Computed values

formula & symmetry & system & theory & remark & result \\
\hline
hexagonal Lu$_3$Mn$_3$Ga$_2$Si & P$\bar{6}$ & spins alternating (0001) planes & DFT-PBEsol & - & near-Fermi-level density of states (DOS, window half-width ≈ 0.4 eV) 0.954 states/eV per atom; largest local magnetic moment (spin contribution) 2.526 Bohr magnetons; energy referenced to the solution from a ferromagnetic initial guess 54.47 meV per Mn atom \\
Zn2Hg3SeTe4 & Imm2 & - & DFT-PBE & - & ΔH$_f$ -0.3 eV atom⁻¹ \\
orthorhombic Sn$_4$C$_3$Ge & Pmm2 & - & SCAN & - & near-Fermi-level density of states (DOS, window half-width ≈ 0.2 eV) 0.202 states/eV per atom \\
trigonal CsRbSnF$_6$ & P3m1 & - & PBEsol+D3(BJ) & - & calculated lowest direct bandgap 5.468 eV \\
AlB5N6 & P-62m & +3% uniaxial strain along [1-100] & HSE06@PBE & - & calculated lowest direct bandgap 5.155 eV \\
hexagonal Ge$_3$Sn$_3$N$_8$ & P$\bar{6}$ & +1.2% biaxial strain in the (0001) plane & DFT-PBE & - & E$_{strain}$ 2.939 meV atom⁻¹; half-trace of the in-plane stress tensor (compression negative) 2.874 GPa \\
trigonal Mn$_2$PCl & P3m1 & no spin & DFT-PBEsol & doubtful & energy referenced to the solution from a ferromagnetic initial guess 81.97 meV per Mn atom \\
orthorhombic ZrAlFe$_4$ & Pmma & spins ferromagnetic & PW91 & - & total magnetic moment per atom 1.0 Bohr magnetons per atom \\